GGA-PBEsol predicts that orthorhombic BAl<sub>2</sub>As<sub>2</sub>Sb [Imm2] has a bulk modulus K of 80 GPa.
GGA-PBEsol gives cubic Sn<sub>2</sub>AlBiO<sub>6</sub> [Fm-3m] (6 GPa) an atomic volume of 12.1 Å³/atom.
GGA-PBE predicts that tetragonal TiMoCoAu [P4mm] (under biaxial strain of -0.8% in the (001) plane) has a strain component in the direction normal to (001) of 1.022 %.
r²SCAN+D4 predicts that calcite CaCO3 [R-3c] (-0.8% biaxial strain in the (0001) plane) has a hole effective mass m<sub>h</sub>* harmonically averaged over directions of 2.599 mₑ, a strain energy of 0.796 meV/atom and a mean in-plane stress (negative in compression) of -1.150 GPa.
GGA-PBEsol gives tetragonal La<sub>2</sub>ScAlO<sub>6</sub> [P4/mbm] (remark: doubtful) a hole effective mass m<sub>h</sub>* harmonically averaged over directions of 0.956 mₑ.
GGA-PBEsol predicts that cubic Sr<sub>2</sub>TiPbO<sub>6</sub> [Fm-3m] (cell parameters taken from Ba<sub>2</sub>TiPbO<sub>6</sub>) has a calculated direct band gap of 1.551 eV.
r²SCAN gives orthorhombic WTiO<sub>4</sub> [Cmmm] (strained +3.6% in shear between [100] and [001]) a calculated bandgap of 0.00 eV.
LDA+SOC predicts that a sheet of W2Se3Te (+1% biaxial strain in its plane) (remark: doubtful) has an E<sub>vac</sub> − E<sub>VBM</sub> of 5.25 eV.
GGA-PBE gives monoclinic Hf<sub>3</sub>SiO<sub>8</sub> [P2/m] (3 GPa) a hole effective mass m<sub>h</sub>* harmonically averaged over directions of 2.056 mₑ.
GGA-PBE gives monoclinic hafnium(IV) oxide (under biaxial strain of -1% in the (001) plane) a mean in-plane stress (negative in compression) of -4.150 GPa.
GGA-PBE gives orthorhombic IrRh<sub>2</sub>Al<sub>3</sub> [Cmmm] an atomic volume of 13.6 Å³/atom.
r²SCAN predicts that monoclinic Cd<sub>3</sub>Al<sub>2</sub>SiO<sub>8</sub> [Cm] (remark: doubtful: it includes the strain energy of another functional's geometry) has an enthalpy of formation of -2.17 eV atom⁻¹.